First-principles data

Crystal & System & Theory & Remark & E_vac − E_VBM [eV] \\
\hline
Al3GaTe2Se2 & 2D form & r2SCAN & doubtful & 5.44 \\